Computed values

PET-OMat-S (machine-learned potential) run on TaNbP2 (space group Imm2) finished: formation energy = -0.96 eV/atom
PBEsol run on Mo₂CoS₄ (space group #12), (100) surface, 16.6 Å thin film finished: electronic DOS in a window of about ±0.2 eV centered on the Fermi energy = 0.566 states/eV per atom
PBEsol run on SnC3O8 (space group C2), Al substituting for C (site 2 of 2), 1 in 6 finished: unit cell dimension a = 6.258 Å, b-axis length = 6.310 Å, lattice parameter c = 6.464 Å, ⟨d⟩ from the doped site to its 4 NNs = 1.740 Å, change in cell volume per atom = 12.70 %
PBEsol run on MgLa₂TiO₆ (space group #148) finished: unit cell dimension a = 5.573 Å, lattice parameter c = 13.36 Å, crystallographic density Dx = 6.181 g/cm³, average distance from each atom to its closest neighbor = 2.046 Å, shortest nearest-neighbor distance = 1.949 Å